Simulation summary

HSE06 + SOC gives holes in tetragonal CdZn$_{4}$O$_{5}$ (#119) a maximum PF/τ at room temperature of 16 ×10¹⁰ W/(m K² s), a maximum PF/τ at 600 K of 36 ×10¹⁰ W/(m K² s) and a maximum PF/τ at 900 K of 57 ×10¹⁰ W/(m K² s).
HSE06 + SOC gives conduction electrons in tetragonal Hf$_{3}$SiO$_{8}$ (#121) a maximum PF/τ at room temperature of 16 ×10¹⁰ W/(m K² s), a maximum PF/τ at 600 K of 35 ×10¹⁰ W/(m K² s) and a maximum PF/τ at 900 K of 41 ×10¹⁰ W/(m K² s).
HSE06 + SOC predicts that conduction electrons in orthorhombic AgGaSeS (#24) has a maximum PF/τ at room temperature of 1.6 ×10¹⁰ W/(m K² s), a maximum PF/τ at 600 K of 4.3 ×10¹⁰ W/(m K² s) and a maximum PF/τ at 900 K of 7.7 ×10¹⁰ W/(m K² s).
HSE06 + SOC predicts that electrons in Bi2Sn2Te5 (P-3m1) has a maximum PF/τ at room temperature of 2.6 ×10¹⁰ W/(m K² s), a maximum PF/τ at 600 K of 11 ×10¹⁰ W/(m K² s) and a maximum PF/τ at 900 K of 28 ×10¹⁰ W/(m K² s).
HSE06 + SOC predicts that conduction electrons in B2 RbBr has a maximum PF/τ at room temperature of 2.3 ×10¹⁰ W/(m K² s), a maximum PF/τ at 600 K of 6.5 ×10¹⁰ W/(m K² s) and a maximum PF/τ at 900 K of 12 ×10¹⁰ W/(m K² s).
r2SCAN + SOC gives holes in hexagonal Hf$_{2}$N$_{2}$Se (#194) (remark: The undoped crystal's own electrons and holes change the coefficient by 10 μV/K or more up to 10¹⁸ per cm³ at 900 K, and the second set's often at heavier doping and lower temperature too. Those values hang on the gap, and on giving electrons and holes the same relaxation time. r2SCAN usually makes a gap too narrow. HSE06 gives these bands a gap of 1.42 eV) a maximum power factor per unit relaxation time (PF/τ) for Seebeck magnitudes ≥ 100 μV/K at room temperature of 4.7 ×10¹⁰ W/(m K² s).
r2SCAN + SOC gives electrons in MgZnSe2 (P-4m2) a maximum PF/τ at room temperature of 1.7 ×10¹⁰ W/(m K² s), a maximum PF/τ at 600 K of 4.6 ×10¹⁰ W/(m K² s) and a maximum PF/τ at 900 K of 8.2 ×10¹⁰ W/(m K² s).
HSE06 + SOC gives conduction electrons in monoclinic SrBiF$_{7}$ (#11) a maximum PF/τ at room temperature of 3.7 ×10¹⁰ W/(m K² s), a maximum PF/τ at 600 K of 9.4 ×10¹⁰ W/(m K² s) and a maximum PF/τ at 900 K of 14 ×10¹⁰ W/(m K² s).